Calculated properties

Within B3LYP-D4/C-PCM, the second activated complex formed as HF splits the gallium–phosphorus bond of Ga(OH)2(H2O)-PH2 (a cluster mimicking GaP) in aqueous solution (4 further explicit waters, etchant at 1 mol/L, a path on which the metal first binds the new group; at this point: Ga-F forms) is found to have a Ga-P distance (bond to the leaving group) of 2.385 Å, a magnitude of the imaginary frequency of 85 cm-1, a Ga-F distance (forming bond) of 2.625 Å and an angle between the forming bond and the bond to the leaving group of 63 degrees. Within B3LYP-D4/C-PCM, the GaP model cluster GaCl2(H2O)-PH2 at the first transition state of its gallium–phosphorus bond cleavage by HF in aqueous medium (3 further explicit waters, etchant at 1 mol/L, a path on which the metal first binds the new group; at this point: Ga-F forms and H transfer) is found to have a Ga-P distance (bond to the leaving group) of 2.340 Å, a magnitude of the imaginary frequency of 121 cm-1, a Ga-F distance (forming bond) of 2.238 Å and an angle between the forming bond and the bond to the leaving group of 88 degrees. Within B3LYP-D4/C-PCM, the second transition state in the aqueous cleavage of the Ga-P bond of GaCl2(H2O)-PH2 (a cluster model of GaP) by acid hydrolysis with H3O⁺ (3 further explicit waters, etchant at 1 mol/L, hydrolysis; at this point: Ga-P breaks) is found to have a Ga-P distance (bond to the leaving group) of 3.134 Å and a magnitude of the imaginary frequency of 77 cm-1. Within B3LYP-D4/C-PCM, Ga(OH)2(H2O)-PH2 dissolved in water (before any attack on the bond shown by the dash) is found to have a Ga-P distance (bond to the leaving group) of 2.334 Å. Within B3LYP-D4/C-PCM, the GaP cluster model Ga(OH)2(H2O)-PH2 in the intermediate state of its Ga–P bond-breaking reaction with OH⁻ in water (6 further explicit waters, etchant at 1 mol/L, hydrolysis; at this point: with the bond broken and no new group other than water on the metal) is found to have a Ga-P distance (bond to the leaving group) of 4.227 Å. the first transition state in the aqueous cleavage of the Ga-P bond of Ga(OH)2(H2O)-PH2 (a cluster model of GaP) by water (4 further explicit waters, in pure water, hydrolysis; at this point: 2 H transfers) was studied in B3LYP-D4/C-PCM, where its Ga-P distance (bond to the leaving group) equals 2.373 Å and its magnitude of the imaginary frequency equals 1127 cm-1. Within B3LYP-D4/C-PCM, the first transition state in the aqueous oxidation of the Ga-P bond of Ga(OH)2(H2O)-PH2 (a cluster model of GaP) by H2O2 (3 further explicit waters, etchant at 1 mol/L, multistep oxidation; at this point: P-O forms, O-O breaks and 2 H transfers) is found to have a Ga-P distance (bond to the leaving group) of 2.345 Å and a magnitude of the imaginary frequency of 552 cm-1.